First-principles data

Task: estimate the r²SCAN result for platinum in an interstitial position in TaC (tantalum(IV) carbide) [Fm-3m] (remark: not checked against measurements; it pushes an atom of C off its site).
Answer: E_sol(Pt) vs. bulk Pt 8.72 eV

Q: What does r²SCAN give for interstitial N in NiSi [Pnma] (most stable site, N next to 2 Si and 3 Ni, N taken from NH3 with release of H2) (remark: not checked against measurements)?
A: The solution energy E_sol excluding zero-point energy is 2.85 eV and the dissolution energy including zero-point vibrational energy is 2.44 eV.

Q: What does r2SCAN on r2SCAN+rVV10 geometries give for one H2 molecule in fluorosilicate glass (SiOF) with 7 atomic percent fluorine (model composition Si36F8O68) (guest in the most stable position of one cell, its centre 2.77 Å from the nearest atom of the empty glass, nearest guest–host pair H–F at 2.61 Å) (remark: not checked against measurements; the glass is a bond-switching model)?
A: The ΔE_sol (free gas → dissolved state, negative if exothermic) is -0.03 eV.

Q: What does PBEsol on r2SCAN geometries give for copper substituting for carbon in MoC (molybdenum monocarbide) [P-6m2] (remark: not checked against measurements)?
A: The defect formation energy of dissolved Cu, carbon chemical potential from diamond, Cu from its bulk is 5.54 eV.

Task: estimate the optB86b-vdW on r2SCAN geometries result for tantalum substituting for molybdenum in Mo2N (dimolybdenum nitride) [I4_1/amd] (rich limits from the elemental reference phases or the onset of spontaneous vacancy formation, neglecting secondary compound phases) (remark: not checked against measurements; the host's order may not be its lowest; the perfect host can distort, which makes this less sure).
Answer: dissolution energy of Ta from bulk Ta (Mo-rich) -1.40 eV and dissolution energy of Ta from bulk Ta (N-rich) -1.66 eV

Q: What does PBEsol on r2SCAN geometries give for an interstitial Sn atom in OSG (SiCOH) with two methyl groups per three Si atoms (q = +1, midgap Fermi level, mean over the most stable site in each supercell) (remark: not checked against measurements; the glass is a bond-switching model)?
A: The insertion energy relative to bulk Sn is 2.63 eV and the solution energy relative to a free Sn atom is -0.94 eV.

Q: What does r²SCAN give for Pt interstitial in a-Ta2N (initially placed in the largest voids and relaxed, averaged over sites) (remark: not checked against measurements; a learned potential made the glass)?
A: The insertion energy relative to bulk Pt is -1.08 eV.

Q: What does PBEsol on r2SCAN geometries give for nickel substituting for carbon in W2C (tungsten hemicarbide) [P-31m] (energetically preferred inequivalent site, rich-limit μ set by the bulk elements or by vacancies forming spontaneously, secondary compounds excluded) (remark: not checked against measurements)?
A: The dissolution energy of Ni from bulk Ni (W-rich) is 3.50 eV and the dissolution energy of Ni from bulk Ni (C-rich) is 3.70 eV.

Q: What does r²SCAN give for ruthenium substituting for molybdenum in MoN (molybdenum mononitride) [Pnma] (remark: not checked against measurements; the perfect host can distort, which makes this less sure)?
A: The dissolution energy of Ru with elemental bulk Ru and Mo as reference states is 1.82 eV.

Q: What does RPBE on r2SCAN geometries give for ruthenium substituting for aluminum in V2AlC (vanadium aluminium carbide) [P6_3/mmc] (remark: not checked against measurements)?
A: The dissolution energy of Ru with elemental bulk Ru and Al as reference states is 0.56 eV.

Task: estimate the PBEsol on rescaled r2SCAN geometries result for one Cl atom captured by the Ni monovacancy in NiAl (nickel monoaluminide) [Pm-3m] (Cl coordinated by 8 Al and 6 Ni, vacancy formation energy included, Cl referenced to Cl2 gas and removed Ni to elemental Ni) (remark: not checked against measurements).
Answer: solution energy E_sol excluding zero-point energy 3.22 eV and dissolution energy with r2SCAN zero-point correction 3.22 eV

Task: estimate the r²SCAN result for aluminum substituting for niobium in Nb2N (niobium subnitride) [P-31m] (remark: not checked against measurements).
Answer: dissolution energy of Al with elemental bulk Al and Nb as reference states 1.31 eV